zinc blende GeC, (001)-plane biaxial strain: -2% by PBEsol -> mean atomic volume 12 Å³/atom
rhombohedral KNaI2 [R-3m], +3% equibiaxial strain in (0001), other strain components zero by GW (G0W0@PBE) -> calculated band-gap energy 5.8 eV